{"compound": "clean (110) surface of In0.5Ga0.5As", "system": "I atom (in H2ISi; bonded to Si) of reacted SiH2I2 (split into H2ISi (on As) and I (on In)), areal coverage of 0.69 per square nanometer", "method": "PBEsol ΔSCF on r2SCAN+rVV10 geometries", "remark": "not checked against measurements; the alloy is an ordered stand-in; other products may be lower", "I 3d5/2 binding energy shift relative to I bonded to Si in gas-phase SiH2I2 [eV]": -1.41}
{"compound": "4H-SiC", "space_group": "P63mc, No. 186", "system": "Sc(Si)-Mg(Si), ground-state configuration in each charge state", "method": "r2SCAN", "remark": "the spin is unsure; not checked against measurements", "relaxation volume of the defect with charge 0 [Å^3]": 16.7, "dE_f/dε for biaxial strain in the (001) plane, tension positive, q = 0 [meV/%]": -474, "strain derivative of the defect formation energy for uniaxial stress along [100] (tensile strain positive), charge state 0, minimum over defect orientations [meV/%]": -190, "dE_f/dε for uniaxial stress ∥ [100] (ε > 0 in tension, q = 0, max. over orientations) [meV/%]": -188}
{"compound": "β-Si3N4", "space_group": "P63/m, No. 176", "system": "Ti(Si)-Si(N), charge +1, on the N site with 3 Si at 1.73 Å, atom: N with 2 Si at 1.71 Å and 1 Ti at 1.86 Å, 1.9 Å from the defect", "method": "PBEsol ΔSCF on r2SCAN geometries", "remark": "such values missed their lab check", "N 1s BE shift referenced to the same crystallographic site in the pristine host [eV]": -0.09, "N 1s core-level binding energy shift relative to the average over N sites in the perfect crystal [eV]": 0.00}
{"compound": "an NbOI2-type monolayer of TiOI2", "system": "in a form with no polar shift, on its own relaxed lattice", "method": "r2SCAN", "remark": "not checked against measurements", "total energy minus that of the polar form [meV per 8-atom cell]": 105.34}
{"compound": "reaction Mo(CH2CHCH2)Cp(CO)2* + O* → Mo(CH2CHCH2)(CO)2* + cyclo[CH(O)CHCHCHCH]* on Mo(321) precovered with 10.8 O per nm²", "system": "1.67 nm² of surface per periodic cell", "method": "harmonic transition-state theory on optB88-vdW//rev-vdW-DF2", "remark": "the same calculation in rev-vdW-DF2 missed its lab check on clean surfaces' barriers; an adsorbed state may be short-lived; it may split as it lands; the barrier may be far too high, as the path may not begin at the reactant's lowest pose; only an estimate, as no saddle converged; may be too fast, as any rise to the separated fragments isn't counted", "200 °C forward rate constant per site at unit coverages, log10(k/s⁻¹)": -22.8, "300 °C forward rate constant per site at unit coverages, log10(k/s⁻¹)": -17.0, "400 °C forward rate constant per site at unit coverages, log10(k/s⁻¹)": -12.9}
{"compound": "clean rutile GeO2(110) surface", "system": "etch step CH3Cl(g) → CH3 (on 1 O) + Cl (on 1 Ge) (CH3Cl breaking its C-Cl bond), computational cell spanning 1.07 nm² in the surface plane", "method": "RPBE//r2SCAN+rVV10", "remark": "not checked against measurements; sensitive to the slab's thickness", "adsorption energy of the pre-reaction complex (negative if exothermic) [eV]": 0.04, "energy of the product state with respect to the non-interacting reactants [eV]": -0.45}
{"compound": "clean (10-10) surface of GaN", "system": "surface N atom (bonded to 3 Ga, and to C of the adsorbate; level with the adsorbate-free surface's top heavy atom; one of 2 alike) beside intact adsorbed hexafluorobutadiene, areal coverage of 1.01 per square nanometer", "method": "r2SCAN ΔSCF on r2SCAN+rVV10 geometries", "remark": "its lab check passed, but had no case like this", "N 1s core ionization energy (relative to the vacuum level of the surface with no adsorbate, calibrated using one experimental peak) [eV]": 402.59, "XPS chemical shift of N 1s from the substrate component [eV]": 0.80, "N 1s XPS shift due to initial-state effects, measured from the substrate's own peak [eV]": 0.16, "final-state (screening) contribution to the N 1s binding energy shift from the substrate line [eV]": 0.64}
{"compound": "2H-MoSe2 (P63/mmc) with I on 1% of the Se sites (3.2×10²⁰ cm⁻³)", "system": "bulk layered crystal, periodic array of neutral dopants, at the undoped r2SCAN+rVV10 lattice, no spin-orbit coupling", "method": "r2SCAN on r2SCAN+rVV10 geometries", "remark": "the same calculation in HSE06 missed its lab check", "Drude effective mass of the dopant-free host with as many conduction electrons, modelled with rigid bands [m_0]": 0.638, "unscreened plasma energy of the undoped host in the rigid-band approximation at the same electron concentration [eV]": 0.835}
{"compound": "hydroxylated alpha-Al2O3 (0001) carrying 15.3 × 10¹⁴ bridging OH/cm²", "system": "band of the bend of OH bonded to two Al (mixed with the bend of OH bonded to two Al and Hf; the 3rd highest in wavenumber of 3 such; one mode per cell) at the reacting site before the step O-H* + (O)2HfCl2* → (O)3HfCl* + HCl (earlier: HfCl4 binds at O-H and loses Cl as HCl, then the grafted group loses Cl as HCl to another O-H), cell covering 1.4 square nanometres", "method": "rev-vdW-DF2", "remark": "not checked against measurements", "infrared intensity I_⊥ (per cell, field perpendicular to the surface plane) [km/mol]": 2.2}
{"compound": "monoclinic HfO2", "space_group": "P21/c", "system": "Mg on Hf's site next to Nb on Hf's site, in its lowest form at each charge", "method": "r2SCAN", "remark": "the supercell may bias an open shell's anisotropy; not checked against measurements", "strain derivative of the defect formation energy, dE_f/dε, for biaxial tension in the (001) plane, q = -2, E_F at the VBM [meV/%]": -14, "slope of defect formation energy vs. tensile strain, uniaxial stress along [100], charge -2, Fermi level at the valence band edge [meV/%]": -80}
{"compound": "low quartz (SiO2)", "system": "B(i) center, spin magnetic moments of 0 and 1 μB in charge states +3 and +2, respectively", "method": "HSE06", "remark": "one charge is never the lowest (negative U); an unsure charge correction; the carrier changes its orbital on the way; one vibration describes it poorly; from an extrapolated curve; such barriers missed their lab check, and real ones can be far lower", "Marcus barrier height for electron trapping at the defect with charge +3 [eV]": 0.06, "Marcus hole-capture barrier, q = +2 [eV]": 0.00}
{"compound": "amorphous In-Zn-O with In:Zn = 2:1", "system": "O atom (bonded to 3 In and 1 Zn; 3.18 Å from the defect) at two interstitial H from a split H2 (charge 0; as one H on metal and a hydroxyl; the metals nearest to either H are Zn at 1.6 Å, Zn at 2.4 Å, In at 2.5 Å, Zn at 2.6 Å and In at 2.7 Å)", "method": "r2SCAN", "remark": "not checked against measurements; a learned potential made the glass; with the core hole its sign may differ", "initial-state O 1s core-level shift (CLS) from the mean O binding energy in the defect-free film [eV]": -0.06, "initial-state O 1s core-level binding energy shift relative to the same atom in the defect-free structure [eV]": -0.06}
{"compound": "am-InGaZnO4 with a surface OH concentration of 6.9 per nm²", "system": "surface In atom (bonded to 5 O; 3.8 Å below the adsorbate-free surface's top heavy atom) beside the adsorbed product of the step O-H* + O-AlCl2* → (O)2AlCl* + HCl (earlier: AlCl3 monomer binds at O-H and loses Cl as HCl), areal coverage of 0.86 per square nanometer", "method": "HSE06 ΔSCF on r2SCAN+rVV10 geometries", "remark": "its lab check passed, but had no case like this; one small patch, and a learned potential made the glass; the surface is metastable, as it has a lower form; the product may have lower forms", "XPS chemical shift of In 3d5/2 from the substrate component [eV]": 0.22}
{"compound": "TaN", "space_group": "P-62m", "system": "O migration by the interstitial mechanism, on the way O takes a site of N and pushes that atom out, in the fastest direction, within the (001) plane, under 1 bar each of H2O and H2, as if the solution stayed dilute and no compound formed", "method": "r2SCAN + harmonic transition-state theory", "remark": "not checked against measurements; a lower path may have been missed", "log₁₀ of the permeability Φ (atoms m⁻¹ s⁻¹) at 100 °C": -45.6, "log₁₀ of the permeability Φ (atoms m⁻¹ s⁻¹) at 400 °C": -15.9, "log₁₀ of the permeability Φ (atoms m⁻¹ s⁻¹) at 800 °C": -2.0}
{"compound": "amorphous In-Ga-Zn-O (In:Ga:Zn = 10:1:1)", "system": "O atom (of a hydroxyl; neighbours Zn at 1.99 Å (which has 5 O), In at 2.25 Å (6 O), In at 2.33 Å (5 O); H at 0.988 Å; 0.99 Å from the defect) at interstitial H (charge +1; as a hydroxyl; nearest metals Zn at 2.5 Å, In at 2.8 Å, In at 2.9 Å, In at 2.9 Å and In at 3.0 Å), spectrum broadened by 1 eV, photon energies calibrated using the experimental ZnO peak", "method": "LAK with a full core hole on r2SCAN geometries", "remark": "not checked against measurements; a learned potential made the glass", "maximum cross section σ_max of the sole O K-edge absorption peak [Mb]": 1.24}
{"compound": "reaction Al(CH3CH(CH2)CH3)2(Cp)* → Al(CH3CH(CH2)CH3)2* + (Cp)* on Al/Cu-terminated η2-CuAl(001) (axes b < c < a)", "method": "r2SCAN+rVV10//rev-vdW-DF2", "remark": "this method puts whole depositions too far uphill; an adsorbate's ring lies on the surface, and has nearly left its metal", "surface reaction energy ΔE, each adsorbate in its own cell [eV]": -0.33}
{"compound": "In-doped AlN (P63mc, 2.78% of Al sites substituted, 1.3×10²¹ cm⁻³)", "system": "regularly spaced neutral dopants, constrained to the pristine r2SCAN cell, no SO coupling", "method": "TASK on r2SCAN geometries", "remark": "the same calculation in HSE06 missed its lab check", "calculated Δ(E_C − E_V) on doping for the host-like band edges [eV]": -0.340}
{"compound": "AlCpI2 adsorbed on Al-terminated NiAl(100)", "method": "rev-vdW-DF2", "remark": "this method missed its lab check; an adsorbate's ring lies on the surface, and has nearly left its metal", "adsorption energy (negative values indicate binding) [eV]": -3.48, "formation energy (reference phases: Al(s), CH4(g), HI(g), H2(g)) [eV]": 0.40}
{"compound": "Ag", "space_group": "Fm-3m, No. 225", "system": "Si(Ag) center", "method": "optB86b-vdW on r2SCAN geometries", "remark": "not checked against measurements", "E_sol(Si) vs. bulk Si [eV]": 0.57}
{"compound": "TiAl", "space_group": "P4/mmm, No. 123", "system": "CuAu-type (L1_0), uniaxial-stress compression along [110]", "method": "r2SCAN", "compressive true stress σ_true at 12% compressive strain [GPa]": 29.7}
{"compound": "amorphous SiO_x network with stoichiometry x = 1.75 (represented by Si40O70)", "system": "one HF molecule, most favorable site in one cell, center to nearest glass atom 2.57 Å before insertion, shortest contact after insertion 1.64 Å for H–O", "method": "PBE0-D3(BJ) on r2SCAN+rVV10 geometries", "remark": "not checked against measurements; the glass is a bond-switching model", "incorporation energy E_inc (free-gas reference, negative means bound) [eV]": -0.42}
{"compound": "amorphous Ga-Zn-O with Ga:Zn = 5:1", "system": "O atom (bonded to 3 Ga; 3.46 Å from the defect) at interstitial H (charge +1; as a hydroxyl; nearest metals Ga at 2.4 Å, Ga at 2.5 Å, Ga at 2.5 Å, Zn at 3.0 Å and Ga at 3.1 Å)", "method": "r2SCAN", "remark": "not checked against measurements; a learned potential made the glass; without the cell's charged background, about 0.2 eV higher per unit of positive charge; with the core hole its sign may differ", "initial-state O 1s core-level shift (CLS) from the mean O binding energy in the defect-free film [eV]": 0.24, "initial-state O 1s core-level binding energy shift relative to the same atom in the defect-free structure [eV]": 0.55}
{"compound": "a single F adatom on monolayer 1T-HfS2", "method": "r2SCAN+rVV10", "remark": "may depend on the cell and k-mesh", "nearest-neighbour distance to Hf at the preferred adsorption site [Å]": 1.92, "h_ad at the global-minimum site (zero at the clean surface's outermost atom) [Å]": 1.38, "Bader charge in the ground-state adsorption site [e]": -0.68, "size of the adatom's Hirshfeld spin moment at its lowest-energy binding site [μ_B]": 0.00}
{"compound": "amorphous Al2O3 capped with amorphous ZrO2", "system": "Zr atom (bonded to 6 O at 1.98 to 2.79 Å; 2.3 Å from the defect's centre; 1.7 Å into the amorphous ZrO2 from the interface) at an O vacancy (charge +2; 1.8 Å into the amorphous ZrO2 from the interface) in a stack", "method": "PBEsol ΔSCF on HSE06 geometries", "remark": "atoms' shifts narrowly missed their lab check; one small model of the interface; includes a wider rearrangement of the stack", "Zr 3d BE shift vs. the same atom without the defect [eV]": 0.49, "initial-state contribution to the Zr 3d core-level shift relative to the same atom without the defect [eV]": 0.44, "Zr 3d chemical shift due to final-state effects, relative to the same atom in the defect-free system [eV]": 0.05}
{"compound": "interstitial B near the interface of HfO2/SiO2 on Si(001) (model 2)", "system": "0.0 Å into the amorphous SiO2 from interface 3, the second interface of SiO2 with HfO2, bonded to 2 O at charge +3, bonded to 2 Hf + 1 O at charge -1", "method": "HISS", "remark": "one site in one model; shallow levels aren't counted; includes a wider rearrangement of the stack; the defect moves or rebonds away from this site; its depth differs with its charge", "stable charge state throughout the Si band gap [e]": 1}
{"compound": "O/W(110) (2×1), 0.5 ML in threefold hollow sites", "system": "band of the skeletal bend at N bonded to two C and two W (mixed with the rock of CH3 bonded to N; symmetric W-N stretch of N bonded to two C and two W; the higher in wavenumber of 2 such; one mode per cell) at the reacting site after the step SiMe3(NMe2) → SiMe3* + NMe2*, cell covering 1.1 square nanometres", "method": "rev-vdW-DF2", "remark": "such values missed their lab check in r2SCAN+rVV10; the product may have lower forms", "harmonic vibrational frequency [cm⁻¹]": 527}
{"compound": "amorphous Ga-Zn-O with Ga:Zn = 2:1", "system": "Ga atom (neighbours O at 1.85, 1.86, 1.90 and 1.92 Å; nearest metal Ga at 2.87 Å; 1.82 Å from the defect) at an O vacancy (charge +2; the missing O was bonded to 2 Ga and 1 Zn; nearest metals Ga at 1.8 Å, Zn at 2.3 Å, Ga at 2.4 Å, Ga at 3.1 Å and Ga at 3.1 Å)", "method": "HSE06 ΔSCF on r2SCAN geometries", "remark": "not checked against measurements; a learned potential made the glass; without the cell's charged background, about 0.2 eV higher per unit of positive charge", "Ga 2p core-level shift (CLS) from the mean Ga binding energy in the pristine film [eV]": 0.93}
{"compound": "Sc(Me-amd)3 adsorbed on Al/Sc-terminated Al3Sc(111) precovered with 3.4 C2H5 per nm²", "system": "2.03 nm² cell, Me-amd: N,N'-dimethylacetamidinate", "method": "optB88-vdW//rev-vdW-DF2", "remark": "the same calculation in rev-vdW-DF2 missed its lab check on clean surfaces", "adsorption energy (negative values indicate binding) [eV]": -1.85, "change in adsorbate binding energy from the clean surface (positive = weakened, negative = strengthened) [eV]": 0.93}
{"compound": "clean rutile SnO2(110) surface", "system": "etch step F2(g) → F (on 1 O) + F (on 1 Sn) (F2 breaking its F-F bond), computational cell spanning 1.29 nm² in the surface plane", "method": "HSE06-D3(BJ)//r2SCAN+rVV10", "remark": "not checked against measurements; sensitive to the slab's thickness", "energy of the product state with respect to the non-interacting reactants [eV]": -2.79}
{"compound": "RhSi", "space_group": "Pnma, No. 62", "system": "Mo diffusion via vacancies, replacing rhodium, paired with a rhodium vacancy, b the shortest and c the longest axis", "method": "RPBE on r2SCAN geometries", "remark": "not checked against measurements; an upper bound; activation energies built on it missed their lab check", "migration barrier E_m (∥ [010]) [eV]": 2.55, "upper estimate of the hopping barrier for two-dimensional migration within the (001) plane [eV]": 2.67, "upper limit on the migration energy for diffusion in all three dimensions [eV]": 3.31, "E_saddle,max (solute hops) − E_min (solute–vacancy pair) [eV]": 2.55}
{"compound": "Cl loss from MoOCl4* to give MoOCl3* and Cl* on the Si-terminated (110) facet of Mo3Si already carrying 8.9 Si adatoms per nm²", "system": "1.35 nm² of surface per periodic cell", "method": "harmonic transition-state theory on optB88-vdW//rev-vdW-DF2", "remark": "the same calculation in rev-vdW-DF2 missed its lab check on clean surfaces' barriers; no saddle, as the path falls straight to the products; may be too fast, as any rise to the separated fragments isn't counted", "log10 of the fraction of gas-phase collisions with the surface that lead to reaction at 300 °C": 0.0}
{"compound": "wurtzite AlN", "space_group": "P63mc, No. 186", "system": "Ir(Al) center, charge -1, spin 3/2, about C3v symmetry, nucleus: Al with 4 N at 1.85 to 1.90 Å, 3.2 Å from the atom with the most spin, mean of 3 alike", "method": "r2SCAN on HSE06 geometries", "remark": "the isotropic part lacks core polarization", "isotropic component of the aluminum-27 hyperfine interaction [MHz]": 2.22, "²⁷Al anisotropic hyperfine constant b (A∥ = a + 2b) [MHz]": 0.43}